We ran r2SCAN+rVV10 on orthorhombic InLiNa2I4 in Cmcm and found that its average volume of sodium atoms by Bader partitioning is 10.2 Å³, its average volume of lithium atoms by Bader partitioning is 3.9 Å³, its average volume of indium atoms by Bader partitioning is 32.8 Å³ and its average volume of iodine atoms by Bader partitioning is 54.1 Å³.

When monoclinic MgSc3N in Cm is calculated with r²SCAN, the mean net atomic charge of Sc from Bader analysis is 0.87 e and the mean net atomic charge of Mg from Bader analysis is -0.21 e.

We ran r²SCAN on rhombohedral Co8FeHf3 in R3m and found that its elastic modulus c11 is 309 GPa, its elastic modulus c12 is 135 GPa, its elastic modulus c13 is 112 GPa, its elastic modulus c33 is 327 GPa, its elastic modulus c44 is 67.8 GPa and its elastic modulus c14 is -27.2 GPa.

When monoclinic OsO4 in C2/c is calculated with HSE06, the theoretical energy band gap is 4.62 eV.

When orthorhombic HfSc4 in Cmmm is calculated with r²SCAN, the net spin magnetisation including spin-orbit coupling is 0.15 μB per formula unit.

We ran r²SCAN on CaPd8 in I4/mmm and found that its formation energy is -0.22 eV/atom.

When triclinic GaZn3Ag3 in P-1 is calculated with r²SCAN, the worst-axis ρ_0λ is 20.1 ×10⁻¹⁶ Ω m².

We ran r2SCAN+rVV10 on cubic NpRb2Cl6 in Fm-3m and found that its energy above the hull (EAH) is 6 meV atom⁻¹, its cohesion energy is 3.94 eV/atom, its crystal density is 3.80 g/cm3 and its SOC-corrected formation energy is -2.328 eV/atom.

When Ce8Re13B12 in R-3m is calculated with r²SCAN, the DOS(E_F) (with SOC) is 0.91 per eV per atom.

When cubic Zn3Mo3N in Fd-3m is calculated with r²SCAN, the perceptual lightness L* is 80, the a* is 0.00, the yellowness (b*) is 3 and the C* (CIELAB color) is 3.

We ran r²SCAN on Na2CeS3 in C2/m and found that its effective hole mass along a direction tilted 11° from the normal to the b–c plane is 3.6 m0, its effective hole mass parallel to b is 3.6 m0 and its hole mass 11° off the c-axis is 6.7 m0.

We ran r²SCAN on Tb2CuGe4O12 in P-1 and found that its elastic modulus c45 is -12.5 GPa, its elastic modulus c46 is 3.0 GPa and its elastic modulus c56 is -1.5 GPa.

When rhombohedral Ga2MgTe4 in R-3m is calculated with r2SCAN+rVV10 shifted to the HSE06 gap, the static refractive index n(0) is 2.94, the optical permittivity ε_opt is 8.62, the index of refraction at 589 nm is 3.23, the long-wavelength refractive-index anisotropy is 0.190, the birefringence at 589 nm is 0.488 and the energy at which direct absorption first reaches 1 per micrometre is 1.28 eV.

We ran r2SCAN+rVV10 on monoclinic Pd2Ba6As in C2/m and found that its modulus of hydrostatic compression is 12.2 GPa.

When tetragonal NpTlRb2O6 in I4/mmm is calculated with r²SCAN, the minimum neptunium–oxygen bond distance d_min is 1.93 Å, the minimum thallium–oxygen bond distance d_min is 2.02 Å and the minimum rubidium–oxygen bond distance d_min is 3.07 Å.

We ran r2SCAN+rVV10 on orthorhombic SnTiS3 in Pnma and found that its V_zz at the Ti nucleus is -1.56 ×10²¹ V/m², its titanium electric field gradient (EFG) asymmetry parameter is 0.35, its modulus of the titanium nuclear quadrupole coupling e²Qq/h is 9.33 MHz, its max. NQR freq. (Ti) is 1.97 MHz, its V_zz at the Sn nucleus is -11.7 ×10²¹ V/m² and its tin electric field gradient (EFG) asymmetry parameter is 0.57.